PET-OMat-S (machine-learned potential) run on Nb2NiPt3 [C2] finished: Voigt–Reuss–Hill shear modulus = 97.98 GPa, modulus of elasticity (Hill average) = 256.1 GPa, maximum zone-centre phonon frequency ω_max of the modelled cell = 243.0 cm-1, E_mix (ref. NbPt₂ and NbNi₂, both Immm) = -7.798 meV atom⁻¹, Poisson's ratio (Hill) = 0.307, polycrystalline P-wave velocity = 4.870 km/s
r2SCAN run on TiTaMoRu₃ [#156] finished: DOS within ~0.2 eV of E_F = 1.178 states/eV per atom, directionally averaged bare plasma frequency = 3.752 eV, bare in-plane plasma frequency ω_p,ab = 3.590 eV, bare c-axis plasma frequency ω_p,c = 4.056 eV, ρ_0λ averaged over transport directions = 9.792 10⁻¹⁶ Ω m², ρλ figure of merit for basal-plane transport = 10.39 10⁻¹⁶ Ω m²
r2SCAN run on Ag₃CoAl₄ [#123] finished: unit-cell edge length a = 2.928 Å, c-axis length = 14.02 Å, density = 6.777 g/cm3, mean nearest-neighbour (NN) spacing = 2.675 Å
r2SCAN run on chalcopyrite cadmium silicon phosphide, +1.5% uniaxial strain along [100], other dimensions held finished: E(ε) − E(0) = 1.866 meV atom⁻¹, uniaxial stress (tension positive) = 1.866 GPa